Compound; Case; Functional; Remark; Total energy relative to the AbbA BaC-stacked bilayer [meV per unit cell]; Vertical separation between the closest atomic planes of neighboring layers [Å]; Electrostatic potential jump from the vacuum below to the vacuum above [mV]
AbbA AcB-stacked HfSSe/GaSe heterobilayer with HfSSe on top, ordered S-Hf-Se from the bottom; site letters run upward, cations lowercase and anions uppercase, layers constrained to equal in-plane lattice constants; r2SCAN+rVV10; not checked against measurements; 61.04; 3.768; -141.3